First-principles data

Q: What does r²SCAN+rVV10 give for BaMgBr4 [I41/a]?
A: The splitting of the top two valence bands is 0.00 eV.

Task: estimate the r2SCAN result for Mn5NbTi4 [P4/mmm].
Answer: Ti 3d projected DOS at the Fermi level (states/eV per Ti atom) 0.59, Nb 4d projected DOS at the Fermi level (states/eV per Nb atom) 0.26 and Mn 3d projected DOS at the Fermi level (states/eV per Mn atom) 0.70

Q: What does HSE06 give for Cs2CdGeCl6 [Fm-3m]?
A: The calculated Eg^dir is 3.53 eV and the calculated SOC-corrected band gap is 2.66 eV.

Q: What does r2SCAN give for Ta2La2SrN6 [I4/mmm]?
A: The pressure derivative of the band gap is -3.4 meV/GPa, the calculated band-gap deformation potential dE_g/d ln V is 0.47 eV, the calculated direct band gap deformation potential ∂Eg,dir/∂ln V is 0.52 eV and the bulk modulus B is 138 GPa.

Task: estimate the r²SCAN+U shifted to the HSE06 gap result for PdNiPbO4 [Imma].
Answer: calculated offset of the absorption onset above the band gap 0.13 eV, optical absorption edge at 10 μm⁻¹ (direct transitions only) 1.10 eV, direct optical absorption coefficient α at λ = 589 nm 29 per μm and theoretical maximum power conversion efficiency of a 0.5 μm thick solar cell from direct absorption 27.5 %

Q: What does r2SCAN give for Zn4AgPt3Sr2 [P-4m2]?
A: The ħω_p (intraband, unscreened) is 4.24 eV, the lowest principal unscreened plasma frequency is 3.38 eV, the lowest-energy plasmon is 10.56 eV, the −Re(ε)/Im(ε) at a wavelength of 633 nm is 0.61, the solar energy absorption of an opaque layer is 35 % and the luminous transmittance of a 10 nm thick film is 32 %.

Q: What does r2SCAN give for Sn4Pr5 [Pnma]?
A: The closest Sn–Sn contact distance is 3.01 Å and the minimum praseodymium–tin bond distance d_min is 3.18 Å.

Q: What does r²SCAN+rVV10 give for PuBr3·6H2O [P2/c]?
A: The net magnetization is 0.21 T.

Q: What does r²SCAN+rVV10 give for C15H12ClF2N3O3 [P-1]?
A: The E_form is -0.33 eV per atom.

Task: estimate the r²SCAN+rVV10 shifted to the HSE06 gap result for YTb2Na3Te6 [C2/m].
Answer: refractive index along c* at a wavelength of 589 nm 2.74, b-axis refractive index at 589 nm 3.04 and refractive index at 589 nm for light polarized along a 3.04

Q: What does r2SCAN give for Zr4BS3 [Cmmm]?
A: The Zr 4d projected DOS at the Fermi level (states/eV per Zr atom) is 0.68, the B 2p projected DOS at the Fermi level (states/eV per B atom) is 0.038 and the S 3p projected DOS at the Fermi level (states/eV per S atom) is 0.053.

Q: What does r2SCAN give for Ga2ZnAg3 [Pmmn]?
A: The Ag 4d projected DOS at the Fermi level (states/eV per Ag atom) is 0.050, the Zn 3d projected DOS at the Fermi level (states/eV per Zn atom) is 0.007, the Ga 4s projected DOS at the Fermi level (states/eV per Ga atom) is 0.10 and the Ga 4p projected DOS at the Fermi level (states/eV per Ga atom) is 0.36.

Q: What does r2SCAN give for MnVB [P-62m]?
A: The lightness (L*) is 82, the a* (CIELAB colour) is 2, the CIELAB b* is -4 and the CIELAB chroma is 4.

Task: estimate the r2SCAN result for PuSc2Na3S6 [C2/m].
Answer: volume 21.4 A^3/atom

Q: What does HSE06 give for YCeRb2S4 [P2/m]?
A: The calculated energy gap is 2.87 eV.

Task: estimate the r²SCAN+rVV10 result for Rb2SeS2 [Cmc2_1].
Answer: effective hole mass along the crystallographic c axis 2.4 m0, b-axis hole effective mass 3.9 m0 and a-axis hole effective mass 5.0 m0